Compound  Case  Method  Remark  Result
amorphous WO3 with 4.1 OH/nm² (model of the native oxide on W)  reaction Ru(tmm)(CO)3 → C7H5O3Ru* + H* (by C-H scission; Ru(tmm)(CO)3 = tricarbonyl(trimethylenemethane)ruthenium), A = 1.46 nm² per cell  ωB97M-V//r2SCAN+rVV10  r2SCAN+rVV10 missed its lab check on barriers; one patch of a glass that a learned potential made  transition-state energy relative to the adsorbed state 2.08 eV; transition-state energy relative to the separated reactants 1.34 eV
4H-SiC(000-1) with bilayer steps and an adsorbed H layer  reaction SiHCl(g) + H* → SiH2Cl* (insertion in a surface bond) at a surface Si atom at a step's edge, A = 2.62 nm² per surface cell  ωB97M-V//r2SCAN+rVV10 with a CCSD(T) cluster correction  not checked against measurements  forward reaction barrier from the adsorbed state 0.55 eV; transition-state energy relative to the separated reactants -0.20 eV; barrier for the reverse reaction 1.80 eV
amorphous SiO2 with 4.1×10¹⁴ OH/cm²  reaction O-H* + Si(OEt)4 → O-Si(OEt)3* + EtOH (first ligand exchange), A = 1.45 nm² per surface cell  HSE06-D3(BJ)//r2SCAN+rVV10  r2SCAN+rVV10 missed its lab check on barriers; one patch of a glass that a learned potential made  forward reaction barrier from the adsorbed state 1.51 eV; transition-state energy relative to the separated reactants -0.11 eV; reverse barrier height with respect to the products in their adsorbed state 1.49 eV
amorphous Al2O3 with 7.2 OH per 100 Å² of surface  reaction O-H* + Mo(PhEt)2 → O-Mo(PhEt)(PhEt·H)* (Mo(PhEt)2 = bis(ethylbenzene)molybdenum) at a full inhibitor layer of ethanol (bound by EtOH + OH* → C2H5O* + H2O; 5.4 per nm²), A = 1.11 nm² per cell  optB88-vdW//r2SCAN+rVV10  not checked against measurements; a spectator ligand has slipped on or left its metal; crowded by its periodic images; from a constrained structure, not a true saddle; one patch of a glass that a learned potential made; the slab has a lower form  transition-state energy relative to the adsorbed state 3.38 eV
clean (010)-oriented α-MoO3 slab  ligand transfer O* + SO2Cl2 → O-SO2Cl* + Cl*, which hands Cl to a top Mo atom (originally bonded to 6 O), surface area of 1.29 nm² per cell  ωB97M-V//r2SCAN+rVV10  not checked against measurements; a lower path may exist; the slab may be too thin  intrinsic barrier from the adsorbed state 2.94 eV; transition-state energy relative to the separated reactants 2.53 eV; reverse activation barrier, Ea,rev 1.95 eV; max_(i<j) (Ej − Ei) along the reaction path 2.94 eV
amorphous HfO2 with 6.7 OH per nm²  reaction APTES → Si(OEt)2(C3H8N)* + OEt* (with further changes of bonds; APTES = (3-aminopropyl)triethoxysilane), 1.19 nm² cell  HSE06-D3(BJ)//r2SCAN+rVV10  r2SCAN+rVV10 missed its lab check on barriers; a lower path may exist; one patch of a glass that a learned potential made  transition-state energy relative to the adsorbed state 1.01 eV; transition-state energy relative to the separated reactants -1.24 eV
clean (0001) facet of Ru  reaction BuPO3H2 → O2P(OH)Bu* + H* (by O-H scission; BuPO3H2 = butylphosphonic acid), A = 1.01 nm² per cell  rev-vdW-DF2//r2SCAN+rVV10  r2SCAN+rVV10 missed its lab check on barriers  transition-state energy relative to the adsorbed state 0.29 eV; transition-state energy relative to the separated reactants -1.16 eV
F-terminated Si(100)-(2×1) (one F per dimer atom)  etch step (*Si)CF3 + HF(g) → *SiF + CHF3(g) (HF breaking the last C-Si back bond; once the site has reacted with 2 F2; C in place of the reacting Si atom), simulation cell of 1.18 nm²  HSE06-D3(BJ)//r2SCAN+rVV10 with a CCSD(T) cluster correction  r2SCAN+rVV10 missed its lab check on barriers  ΔE‡ relative to the adsorbed reactants 2.24 eV; transition-state energy relative to the separated reactants 2.00 eV; overall reaction barrier, taken as the greatest climb from any state to a later one on the energy profile including desorption 2.24 eV
Si0.5Ge0.5(100)-(2×1), with one Cl on each dimer atom  etch step (*Si)2(*SiCl)GeCl → the surface without it + GeCl2(g) (GeCl2 leaving, with its neighbour's Cl), initial first coordination shell of one Ge: Cl at 2.16 Å and Si at 2.40, 2.41, 2.46 Å, in-plane cell area 1.22 nm²  rev-vdW-DF2//r2SCAN+rVV10  r2SCAN+rVV10 missed its lab check on barriers; for the first to leave a perfect terrace; one random arrangement of the alloy; other bonds change too; the products lie above the transition state; the saddle covers only part of the step; the saddle may be that of another motion  reaction barrier 3.20 eV; effective barrier including desorption, defined as the largest rise from any state to a later state 3.60 eV
H-terminated AlN(0001)  reaction Ga(CH3)3(g) + H* → Ga(CH3)2* + CH4(g) (exchange with a surface group; the molecule's C atom bonds to the surface group's H atom, and the rest of the molecule stays on the surface) at a surface Al atom, H-covered to 0.75 monolayer, 1.00 nm² periodic surface cell  rev-vdW-DF2//r2SCAN+rVV10  not checked against measurements; other bonds change too  ΔE‡ (from the start of the path) 2.87 eV; transition-state energy relative to the separated reactants 1.10 eV
H-covered Si(001)-(2×1) whose reaction site has one P atom directly underneath  reaction Si3H8(g) + H* → SiH3* + Si2H6(g) (exchange with a surface group; the molecule's Si atom gives one of its own H atoms to the leaving group, and takes the surface's) at a surface Si atom, A = 2.36 nm² per surface cell  RPBE//r2SCAN+rVV10  not checked against measurements; its electronic state is in doubt; other bonds change too  forward reaction barrier from the adsorbed state 1.39 eV; transition-state energy relative to the separated reactants 1.87 eV; reverse barrier height with respect to the products in their adsorbed state 1.62 eV; energetic span of the reaction path, desorption included (largest rise from any state to a later one) 1.87 eV
Ge(100)-(2×1), with one H on each dimer atom  etch step (*Ge)2(*GeH)GeF + HF(g) + NH3(g) → (*Ge)(*GeH)GeF2 + *GeH + NH3(g) (HF breaking the Ge-Ge back bond, with NH3 as the proton's relay), 1.28 nm² cell  HSE06-D3(BJ)//r2SCAN+rVV10 with a ωB97M-V cluster correction  r2SCAN+rVV10 missed its lab check on barriers; a higher saddle may lie on the way; the saddle covers only a later part of the step  ΔE‡ relative to the adsorbed reactants 1.63 eV; transition-state energy relative to the separated reactants 0.55 eV